Ti2CN (space group I41/amd, no. 141), vacancy-mediated K diffusion, ordered compound, not a random alloy, X_Ti–V_Ti pair (X = migrating atom) by PBEsol on r2SCAN geometries (remark: not checked against measurements; the host rearranges differently round the pair and the lone vacancy) → vacancy–solute binding energy, positive for attraction 1.18 eV
RhSi (space group Pnma), La migration by the vacancy mechanism, on Si's site, paired with a vacancy of Si, axes b < a < c by RPBE on r2SCAN geometries (remark: not checked against measurements; may not be converged with the cell's size; the host rearranges differently round the pair and the lone vacancy) → vacancy–solute binding energy, positive for attraction 1.88 eV
TiTaN2 (space group I41/amd, no. 141), vacancy-mediated Fe diffusion, ordered compound, not a random alloy, X_N–V_N pair (X = migrating atom) by optB86b-vdW on r2SCAN geometries (remark: not checked against measurements) → vacancy–solute binding energy, positive for attraction 0.38 eV
IrAl (space group Pm-3m, no. 221), vacancy-mediated La diffusion, replacing iridium, with an iridium-site vacancy as its partner by optB86b-vdW on r2SCAN geometries (remark: not checked against measurements; may not be converged with the cell's size; the host rearranges differently round the pair and the lone vacancy) → vacancy–solute binding energy, positive for attraction 0.87 eV
Ru2Al3 (space group I4/mmm), Ta migration by the vacancy mechanism, on Al's site, paired with a vacancy of Al by PBEsol on r2SCAN geometries (remark: not checked against measurements; a lower, disordered structure isn't counted) → vacancy–solute binding energy, positive for attraction 0.08 eV
NbB2 (space group P6/mmm, no. 191), vacancy-mediated Mo diffusion, replacing niobium, with a niobium-site vacancy as its partner by optB86b-vdW on r2SCAN geometries (remark: not checked against measurements) → vacancy–solute binding energy, positive for attraction 0.06 eV
WC (space group P-6m2, no. 187), vacancy-mediated Ga diffusion, replacing carbon, with a carbon-site vacancy as its partner by PBEsol on r2SCAN geometries (remark: not checked against measurements) → vacancy–solute binding energy, positive for attraction 0.40 eV
Ti2AlN (space group P63/mmc, no. 194), vacancy-mediated K diffusion, replacing aluminum, with an aluminum-site vacancy as its partner by DFT-r2SCAN (remark: not checked against measurements) → vacancy–solute binding energy, positive for attraction 0.89 eV